Computed values

We ran r2SCAN+rVV10 on the reaction SbH* → Sb* + H* (decomposition of an adsorbed fragment; the group's H moves to a surface Ge atom that is two bonds from its site) bridging the two atoms of one dimer (Ge and Ge) on Ge(001) 2×1 surface without co-adsorbates (2.56 nm² surface cell) and found that its length of the newly formed H-Ge bond in the product is 1.54 angstrom. When the reaction SiH2Cl* → SiHCl* + H* (decomposition of an adsorbed fragment; the group's H moves to a surface Ge atom that is two bonds from its site, and its Si atom bonds to a surface Ge atom that is two bonds from its site) at the two atoms of one dimer (Ge-SiH2Cl and Sn-Cl) on Ge(001) 2×1 surface without co-adsorbates (2.56 nm² surface cell) is calculated with r2SCAN+rVV10 (remark: a state with two lone dangling bonds may have a lower, spin-polarized form; the reference surface relaxed to a lower form), the length of the newly formed H-Ge bond in the product is 1.54 angstrom and the length of the newly formed Si-Ge bond in the product is 2.45 angstrom.